Calculated properties

Task: estimate the PBE+D3(BJ) result for the (100) surface of AgInSe2 in P4/nmm (7.9 Å film).
Answer: EA 4.48 eV

Q: What does HSE06@PBE give for a (100)-oriented surface of ordered Hf<sub>0.5</sub>Zr<sub>0.5</sub>O<sub>2</sub> in I-4m2 (4.0-Å-thick slab)?
A: The EA is 2.37 eV.